r2SCAN meta-GGA gives Rh4Pd4Zn6Te (space group P4mm) a D_calc of 10.21 g/cc, an energy above the convex hull of competing phases of 53 meV atom⁻¹, a cohesive energy of 3.75 eV per atom and a DOS at EF of 0.26 per eV per atom. r²SCAN+U gives AsNb7O32V8 (space group P1, no. 1) a D_calc of 5.31 g/cc. r2SCAN meta-GGA predicts that N6Nb5 (space group C2/m, no. 12) has a D_calc of 7.41 g/cc, an energy above the convex hull of competing phases of 68 meV atom⁻¹, a cohesive energy of 6.75 eV per atom and a DOS at EF of 0.40 per eV per atom. r2SCAN meta-GGA gives F20Ga9H10O10Tl (space group P-1, no. 2) a D_calc of 4.87 g/cc, an energy above the convex hull of competing phases of 11 meV atom⁻¹ and a cohesive energy of 4.10 eV per atom. r2SCAN meta-GGA predicts that AlBe2Os2Si (space group C2, no. 5) has a D_calc of 10.72 g/cc, a cohesive energy of 5.73 eV per atom and a DOS at EF of 0.917 per eV per atom. r2SCAN meta-GGA gives Cl2CsF4RbTe (space group P-1, no. 2) a D_calc of 3.51 g/cc, an energy above the convex hull of competing phases of 35 meV atom⁻¹ and a cohesive energy of 3.37 eV per atom. r2SCAN meta-GGA predicts that BiScO3 (bismuth scandate) (space group Pnma, no. 62) has a D_calc of 7.67 g/cc and a cohesive energy of 5.50 eV per atom. r2SCAN meta-GGA gives Ba16GdO40Sc15 (space group Pm, no. 6) a D_calc of 5.30 g/cc, an energy above the convex hull of competing phases of 42 meV atom⁻¹ and a cohesive energy of 6.32 eV per atom. r2SCAN meta-GGA predicts that PtSn4 (space group P3121, no. 152) has a D_calc of 9.17 g/cc, an energy above the convex hull of competing phases of 81 meV atom⁻¹, a cohesive energy of 3.93 eV per atom and a DOS at EF of 0.26 per eV per atom. r²SCAN+rVV10 gives 1T-chromium ditelluride a D_calc of 6.54 g/cc, an energy above the convex hull of competing phases of 18 meV atom⁻¹, a cohesive energy of 3.28 eV per atom and a DOS at EF of 0.43 per eV per atom. r2SCAN meta-GGA gives Hg2Zr (space group P4/mmm, no. 123) a D_calc of 10.16 g/cc, an energy above the convex hull of competing phases of 203 meV atom⁻¹, a cohesive energy of 2.16 eV per atom and a DOS at EF of 0.80 per eV per atom. r²SCAN+rVV10 predicts that CaY3ZnInSe8 (space group R3m) has a D_calc of 4.82 g/cc, an energy above the convex hull of competing phases of 61 meV atom⁻¹ and a cohesive energy of 4.63 eV per atom. r2SCAN meta-GGA gives Fe24SiTa27 (space group R-3m, no. 166) a D_calc of 13.63 g/cc, an energy above the convex hull of competing phases of 1 meV atom⁻¹, a cohesive energy of 6.50 eV per atom and a DOS at EF of 0.76 per eV per atom. r²SCAN+rVV10 gives AlGe2Se6 (space group C222, no. 21) a D_calc of 4.55 g/cc, an energy above the convex hull of competing phases of 68 meV atom⁻¹, a cohesive energy of 3.53 eV per atom and a DOS at EF of 0.45 per eV per atom. r²SCAN+D4 predicts that Te4O9 (space group R-3) has a D_calc of 5.92 g/cc and an energy above the convex hull of competing phases of -6 meV atom⁻¹. Measurements on it find a density of 5.9 g/cm³ (single crystal). r²SCAN+rVV10 predicts that As2OSr4 (space group I4/mmm, no. 139) has a D_calc of 4.52 g/cc, an energy above the convex hull of competing phases of -43 meV atom⁻¹ and a cohesive energy of 4.27 eV per atom.